- AlSb, B interstitial defect: r2SCAN+rVV10 with HSE06 band edges (remark: a charge may not be stable; a lower state may be missing; spin-orbit coupling matters here, and is left out) transition level above valence band (-1/-2) 1.62 eV, transition level below conduction band (-1/-2) 0.13 eV
- AlAs, Al-site Sn, global-minimum configuration found for each charge state: hybrid DFT (HSE06) (remark: not checked against measurements) relaxation volume (charge +1, Fermi level at the valence band top) 9.6 Å³, relaxation volume (charge +1, Fermi level at the conduction band bottom) 6.1 Å³, slope of the formation energy with tensile biaxial strain in the (001) plane (charge +1, Fermi level at the valence band top) -47 meV/%, slope of the formation energy with tensile strain under uniaxial stress along [110] (charge +1, Fermi level at the valence band top) -23 meV/%
- reaction MoO2(acac)2(g) + 4 HCOOH(g) → Mo(s) + 11 HCHO(g) + 3 CO(g), acac: acetylacetonate: ωB97M(2) with measured sublimation enthalpies (remark: the same calculation in ωB97M-V missed its lab check) reaction enthalpy at 298 K 12.92 eV
- SiH$_{3}$Cl* → SiH$_{2}$Cl* + H* on the Si-terminated tetragonal MoSi$_{2}$(112) surface with 4.0 PF$_{3}$/nm² preadsorbed, 1.24 nm² surface supercell: rev-vdW-DF2 (remark: this method missed its lab check on clean surfaces' barriers; an adsorbed state may be short-lived; the layer has a lower arrangement that the search missed; the search may have missed a lower arrangement of the layer) activation barrier from the adsorbed reactant 0.50 eV
- pristine Au(111), ordered monolayer of the sulfonic acid C6H6O3S (R-SO3H → RSO3* + ½ H2, R = phenyl), coverage 3.92 molecules nm⁻², 2 per surface cell: rev-vdW-DF2 (remark: without the herringbone reconstruction) mean number of bonds to the surface 3 per molecule, mean bond length from the molecule's O to the surface's Au 2.38 Å
- Ga vacancy with added 2 H near the interface of pseudomorphic Al0.25Ga0.75N on GaN(0001), 4.2 Å into the Al0.25Ga0.75N from interface 1, the Ga face, (0001), of GaN against Al0.25Ga0.75N: hybrid DFT (HSE06) (remark: one site in one model; shallow levels aren't counted; a broken-symmetry spin state) stable charge with the Fermi level at the VBM of GaN 1 e, stable charge with the Fermi level at the CBM of GaN -1 e
- bixbyite In2O3 [Ia-3], Bi on In's site, charge +1, spin 1/2, on the In site with 6 O at a mean 2.19 Å, about C2 symmetry, nucleus: In with 6 O at 2.13 to 2.22 Å, 3.89 Å from the atom with the most spin, mean of 2 alike: DD-PBE0 on HSE06 geometries (remark: the isotropic part lacks core polarization) isotropic ¹¹⁵In hyperfine coupling a 16.4 MHz, axial ¹¹⁵In hyperfine coupling b (A∥ = a + 2b) 1.25 MHz
- vacuum-separated Hf$_{0.5}$Zr$_{0.5}$O$_{2}$ (011) slab containing 8 cation layers and constructed from the monoclinic structure (space group P21/c), Hf/Zr alternating plane by plane, after adsorption of 3 HF per side per 38 Å² cell: r2SCAN+rVV10 (remark: not checked against measurements; sensitive to the arrangement of H) mean bond length in cation layer 7 (counted from the face with the higher vacuum level) 2.118 Å, mean bond length in cation layer 8 (counted from the face with the higher vacuum level) 2.104 Å
- gas-phase formation of HfClI$_{3}$ and SiCl$_{3}$I from HfI$_{4}$ and SiCl$_{4}$ via ligand exchange: ωB97X-D3(BJ) Hf-Cl distance (new bond in the first product) 2.31 Å, Hf-Cl Mayer bond order (new bond in the first product) 1.20, Hirshfeld charge on the Hf in the first product 0.45 e, Si-I distance (new bond in the second product) 2.39 Å, Si-I Mayer bond order (new bond in the second product) 1.24, Hirshfeld charge on the Si in the second product 0.29 e
- thulium-doped tetragonal Hf$_{0.5}$Zr$_{0.5}$O$_{2}$ (space group P42/nmc) with Tm on 6.25% of its cation sites and compensating vacancies on 1.56% of its O sites, fully relaxed, single Hf$_{15}$Zr$_{15}$Tm$_{2}$O$_{63}$ SQS: HSE06 on r2SCAN+rVV10 geometries (remark: not checked against measurements; 4f levels left out) highest filled level relative to the polar Pca21 phase's (aligned at the anions) -0.10 eV, lowest empty level relative to the polar Pca21 phase's (aligned at the anions) 0.79 eV
- hydroxylated rutile-SnO$_{2}$(110) carrying 4.7 terminal OH nm⁻² and 4.7 bridging OH nm⁻², reaction OH* + EtOH → OEt* + H2O (surface group's replacement), surface cell area 1.29 nm²: ωB97M-V//r2SCAN+rVV10 (remark: not checked against measurements; a lower path may exist; sensitive to the slab's thickness) activation barrier (from the adsorbed state) 0.98 eV, transition-state energy (relative to the separated reactants) 0.30 eV, reverse barrier (from the adsorbed products) 0.82 eV
- alpha-Ga2O3 [R-3c], interstitial Zn, charge +2, no free-carrier scattering, 1e20 defects/cm³, averaged over directions: HSE06 (partly with r2SCAN force constants) + T-matrix and Boltzmann transport (remark: the same calculation in r2SCAN missed its lab check on dopants that give free carriers; the defect's scattering is probably a little low) lattice thermal conductivity at 300 K (with only the defect's force-constant change, as if it had no mass) 11.8 W/(m K)
- clean GaN(10$\bar{1}$0), surface N atom (bonded to 3 Ga, and to Al of the adsorbate; level with the adsorbate-free surface's top heavy atom) beside intact adsorbed AlMe2Cl, at a coverage of 1.01/nm²: HSE06 ΔSCF on r2SCAN+rVV10 geometries (remark: its lab check passed, but had no case like this; at best metastable, as a reacted form is lower) core-level N 1s binding energy (from the vacuum level of the adsorbate-free surface, calibrated to one measured line) 401.63 eV, core-level N 1s binding-energy shift (relative to the substrate's own line) -0.15 eV
- 4H-SiC [P63mc], B on Si's site next to Mg on Si's site, 4H polytype, charge +1, spin 1, on the quasi-cubic site of Si and the quasi-cubic site of Si, about C1 symmetry, nucleus: Mg with 4 C at 2.15 to 2.29 Å, part of the defect, 2.15 Å from the atom with the most spin: r2SCAN on HSE06 geometries net spin on the atom (in its Voronoi cell) 0.084 electrons
- InAl$_{3}$P$_{4}$ [P$\bar{4}$3m], Cu interstitial defect, ordered phase of the alloy: DD-RSH-CAM + a hydrogenic model with r2SCAN's band mass (remark: a lower state may be missing; less sure for a partly filled d or f shell; this method missed its lab check) transition level above valence band (+1/0) 2.47 eV, transition level below conduction band (+1/0) 0.08 eV
- amorphous Ga-Zn mixed oxide with a molar Ga-to-Zn ratio of 1:1, O atom (bonded to 2 Ga and 1 Zn; 2.93 Å from the defect) at an O vacancy (charge 0; the missing O was bonded to 2 Ga and 1 Zn; nearest metals Zn at 1.5 Å, Ga at 1.6 Å, Ga at 2.5 Å, Zn at 3.0 Å and Ga at 3.3 Å): LAK on r2SCAN geometries (remark: such values missed their lab check; a learned potential made the glass) quadrupole coupling C_Q of ¹⁷O 5.69 MHz
- the aqueous oxidation of the Ge-Ge bond of Ge(GeH3)(OH)F-GeH3 (a cluster model of germanium) by HO2⁻, 3 further explicit waters, etchant at 1 mol/L, multistep oxidation: LC-ωPBE-D3(BJ)/SMD//B3LYP-D4 (remark: this method missed its lab check) Gibbs energy of the reactant complex relative to the separated reactants (25 °C) -1.1 kJ/mol, Gibbs energy of the first transition state relative to the separated reactants (Ge-O forms, 25 °C) 20.5 kJ/mol, Gibbs energy of the intermediate relative to the separated reactants (adduct, 25 °C) -9.1 kJ/mol, Gibbs energy of the second transition state relative to the separated reactants (Ge-O forms, Ge-Ge breaks and O-O breaks, 25 °C) 86.2 kJ/mol, Gibbs energy of the product complex relative to the separated reactants (25 °C) -390.6 kJ/mol
- (10$\bar{1}$0)-oriented AlN functionalized with a single NH$_{2}$ at every surface Al site and a single H at every surface N site, reaction N-H* + N-Ti(NH2)3* → (N)2Ti(NH2)2* + NH3 (condensation; following N-H* + TiCl4 → N-TiCl3* + HCl and then N-TiCl3* + NH3 → N-TiCl2(NH2)* + HCl and then N-TiCl2(NH2)* + NH3 → N-TiCl(NH2)2* + HCl and then N-TiCl(NH2)2* + NH3 → N-Ti(NH2)3* + HCl; the grafted Ti is bonded to one NH and one NH2 of the surface), 0.93 nm² surface cell: RPBE//r2SCAN+rVV10 (remark: not checked against measurements) activation barrier 0.72 eV, reverse barrier (from the adsorbed products) 0.59 eV
- rhombohedral perovskite LaAlO$_{3}$, O-site N, charge +3, C1 symmetry, local vibrational mode: the highest of 3 found about its light atoms: DFT (r2SCAN) (remark: its lab check passed, but had no case like this) harmonic wavenumber 918 cm-1, harmonic wavenumber (¹⁵N in place of ¹⁴N at the defect's N) 908 cm-1
- V_O near the GeO$_{2}$/Ge(001) interface, a-GeO$_{2}$ side, 0.4 Å from interface 1, site with 2 Ge nearest neighbors: hybrid DFT (HSE06) (remark: one site in one model) net spin moment (charge state +1) 1 μB, shortest distance across the vacancy, Ge-Ge (charge state +1) 4.68 Å, largest Hirshfeld spin of one atom, on Ge (charge state +1) 0.47 μB
- bare Cu(111) surface, reaction Br* + H* → HBr (ligand's removal by adsorbed hydrogen; following HBr → Br* + H*), surface cell area 0.88 nm²: rev-vdW-DF2//r2SCAN+rVV10 (remark: not checked against measurements) reaction energy (to the separated products) 1.55 eV
- NH-terminated TiN(111) with NH at every N site of the next layer, reaction N-TiF3* + NH3 → N-TiF2(NH2)* + HF (co-reactant's ligand exchange; following N-H* + TiF4 → N-TiF3* + HF; the grafted Ti is bonded to one N of the surface), surface cell area 0.93 nm²: RPBE//r2SCAN+rVV10 (remark: not checked against measurements) adsorption energy before reaction (negative if bound) 0.13 eV, reaction energy (from the separated reactants to the separated products) 1.39 eV, reaction energy (from the separated reactants to the adsorbed products, before desorption) 1.02 eV, desorption energy of the gaseous product 0.37 eV
- amorphous In-Ga mixed oxide with a molar In-to-Ga ratio of 3:1, O atom (bonded to 2 In and 1 Ga; 2.23 Å from the defect) at an O vacancy (charge +2; the missing O was bonded to 3 In and 1 Ga; nearest metals Ga at 2.0 Å, In at 2.3 Å, In at 2.7 Å, In at 2.8 Å and In at 3.1 Å): DFT (r2SCAN) (remark: not checked against measurements; a learned potential made the glass; without the cell's charged background, about 0.2 eV higher per unit of positive charge; with the core hole its sign may differ) initial-state O 1s binding-energy shift (relative to its element's mean in the defect-free film) 0.36 eV, initial-state O 1s binding-energy shift (relative to the same atom without the defect) 0.49 eV
- hydroxyl-covered (0001) face of alpha-Al$_{2}$O$_{3}$ with 15.3 bridged OH groups/nm², band of the antisymmetric C-H stretch of CH3 bonded to N (the higher in wavenumber of 2 such; 2 modes per cell) at the reacting site before the step O-H* + O-SiMe2(NMe2)* → (O)2SiMe2* + HNMe2 (earlier: SiMe2(NMe2)2 binds at O-H and loses NMe2 as HNMe2), 1.4 nm² supercell: DFT (PBEsol) (remark: not checked against measurements; rough, from few k-points) infrared intensity (per cell, summed over both in-plane directions) 13 km/mol